crystal  symmetry  method  remark  result
cubic V<sub>3</sub>Fe  Pm-3n  r²SCAN  without LO-TO splitting  highest Γ-point phonon frequency 369 cm^-1
orthorhombic BaCa<sub>3</sub>Be<sub>2</sub>N<sub>4</sub>  Amm2  r²SCAN  -  volume per atom 16.1 Å³/atom